Computed values

r2SCAN gives Fe5RhPd2 (I4/mmm) a density of states within about 0.2 eV of the Fermi energy of 0.860 states/eV per atom, a spin polarisation of the electronic states near the Fermi level of -67.66 % and a maximum local spin moment of 3.072 μ_B.